Simulation summary

rev-vdW-DF2 predicts that Ti(OMe)4 adsorbed on bare Cu(111) (molecular adsorbate, areal density 1.14 nm⁻²) has a shortest bond length between an O atom of the adsorbate and an Cu atom of the surface of 2.18 angstrom.